First-principles data

We ran r2SCAN meta-GGA on BiMg4Ba2Sb3 (P-3m1) and found that its density is 4.76 g/cm³, its energy above competing phases is 1 meV/atom and its cohesive energy is 3.01 eV/atom.

We ran DFT (PBEsol) on In6AgPt3 (P-3m1) and found that its density is 11.34 g/cm³, its energy above competing phases is 44 meV/atom and its states at Fermi level is 0.30 per eV per atom.

We ran r2SCAN meta-GGA on PtSr2As2 (Immm) and found that its density is 6.93 g/cm³, its energy above competing phases is 31 meV/atom, its cohesive energy is 4.19 eV/atom and its states at Fermi level is 0.02 per eV per atom.

We ran DFT (PBEsol) on Ti4Li2C5 (P-3m1) and found that its density is 4.07 g/cm³, its energy above competing phases is 279 meV/atom and its states at Fermi level is 0.55 per eV per atom.

When LiSr3CeMgCd4As7 (R3m) is calculated with DFT (PBEsol), the density is 5.58 g/cm³ and the energy above competing phases is 12 meV/atom.

When Co6Ni7SrO18 (P-1) is calculated with r2SCAN+U, the density is 6.11 g/cm³ and the energy above competing phases is 82 meV/atom.

When RaZrS3 (Pnma) is calculated with r2SCAN+rVV10, the density is 5.38 g/cm³, the energy above competing phases is -17 meV/atom and the cohesive energy is 5.51 eV/atom.

When AuTcSc2 (P4/mmm) is calculated with r2SCAN meta-GGA, the density is 8.92 g/cm³, the energy above competing phases is 11 meV/atom, the cohesive energy is 5.03 eV/atom and the states at Fermi level is 0.50 per eV per atom.

When TlHg3Cd3SnAs3Se12 (R3) is calculated with r2SCAN+rVV10, the density is 6.06 g/cm³ and the energy above competing phases is 28 meV/atom.

When CdSiP2 (I-42d) (no spin) is calculated with r2SCAN meta-GGA, the density is 3.96 g/cm³ and the cohesive energy is 3.42 eV/atom. Experimentally, CdSiP2 (chalcopyrite, I-42d) has a density of 4 g/cm³.

We ran r2SCAN meta-GGA on MoSr3O6 (P2_1/c) and found that its density is 5.32 g/cm³, its energy above competing phases is -18 meV/atom and its cohesive energy is 5.68 eV/atom.

We ran r2SCAN+rVV10 on GaNaSb4 (Pc) and found that its density is 5.34 g/cm³ and its cohesive energy is 2.67 eV/atom.

When Sn2Ba3S3 (I4/mmm) is calculated with r2SCAN+rVV10, the density is 4.86 g/cm³, the cohesive energy is 4.49 eV/atom and the states at Fermi level is 0.236 per eV per atom.

We ran r2SCAN meta-GGA on Tl2Sb2O9P2 (P2_1) and found that its density is 5.33 g/cm³ and its cohesive energy is 4.58 eV/atom.

When Ga2AgSi2AsP4 (P2_1) is calculated with r2SCAN meta-GGA, the density is 4.13 g/cm³, the energy above competing phases is 4 meV/atom and the cohesive energy is 3.72 eV/atom.

When VNbYCaO6 (Pc) is calculated with r2SCAN+U, the density is 5.13 g/cm³ and the energy above competing phases is 1 meV/atom.

When V6KS8 (P-3) is calculated with r2SCAN meta-GGA, the density is 3.77 g/cm³ and the cohesive energy is 4.82 eV/atom.

When V6Mg4N12Te (I-43m) is calculated with r2SCAN meta-GGA, the density is 3.26 g/cm³, the energy above competing phases is 91 meV/atom and the cohesive energy is 5.10 eV/atom.

When barium zirconate (BaZrO3) (R-3) (NM calculation) is calculated with r2SCAN+rVV10, the density is 5.67 g/cm³ and the cohesive energy is 6.87 eV/atom. In the lab, BaZrO3 (cubic perovskite, Pm-3m) shows a density of 6.24 g/cm³.

When PtRb6Ge2S8 (P-1) is calculated with rev-vdW-DF2, the density is 3.62 g/cm³ and the energy above competing phases is 7 meV/atom.

When chromium nitride (CrN) (P-6m2) (NM calculation) is calculated with r2SCAN meta-GGA, the density is 6.92 g/cm³, the cohesive energy is 4.62 eV/atom and the states at Fermi level is 0.724 per eV per atom. Measurements on CrN (NaCl type, Fm-3m) find a density of 6.1 g/cm³ (X-ray density, X-ray powder diffraction). Measurements on CrN (rock-salt, Fm-3m) find a cohesive energy of 5.15 eV per atom.

When BeNiSi (P4/nmm) is calculated with r2SCAN meta-GGA, the density is 4.49 g/cm³, the cohesive energy is 4.51 eV/atom and the states at Fermi level is 0.374 per eV per atom.

We ran r2SCAN+U on MgNi3O4 (Pm-3m) and found that its density is 5.99 g/cm³ and its energy above competing phases is -6 meV/atom.

We ran r2SCAN meta-GGA on Rh3La5 (Pnma) and found that its density is 7.47 g/cm³, its energy above competing phases is 48 meV/atom, its cohesive energy is 5.13 eV/atom and its states at Fermi level is 0.68 per eV per atom.

We ran r2SCAN meta-GGA on AlSi4C4N (P3m1) and found that its density is 3.23 g/cm³, its energy above competing phases is 26 meV/atom and its cohesive energy is 6.29 eV/atom.

We ran r2SCAN+rVV10 on ordered CdIn2SnAs0.25P3.75 (Cm) and found that its density is 4.85 g/cm³, its energy above competing phases is 2 meV/atom and its cohesive energy is 3.28 eV/atom.

We ran r2SCAN meta-GGA on gallium(II) sulfide (GaS) (R-3m) and found that its density is 3.75 g/cm³, its energy above competing phases is 5 meV/atom and its cohesive energy is 3.67 eV/atom. Measurements on GaS (P63/mmc) find a density of 3.864 g/cm³.

We ran r2SCAN+rVV10 on rhombohedral silver bismuth selenide (R-3m) and found that its density is 8.08 g/cm³, its energy above competing phases is -10 meV/atom and its cohesive energy is 3.11 eV/atom. Measurements on AgBiSe2 (P-3m1) find a density of 7.95 g/cm³ (300 K, X-ray density).

We ran optB86b-vdW on SiS2F12 (R-3) and found that its density is 2.67 g/cm³ and its energy above competing phases is -11 meV/atom.

We ran r2SCAN meta-GGA on Zn2SiS2 (R3m) and found that its density is 3.75 g/cm³, its energy above competing phases is 65 meV/atom and its cohesive energy is 3.42 eV/atom.

When BeB2S4 (I-4) is calculated with r2SCAN meta-GGA, the density is 2.66 g/cm³, the energy above competing phases is 35 meV/atom and the cohesive energy is 4.67 eV/atom.

When Zr2Te3 (P63/mmc) is calculated with vdW-DF-cx, the density is 7.09 g/cm³, the energy above competing phases is 61 meV/atom and the states at Fermi level is 0.92 per eV per atom.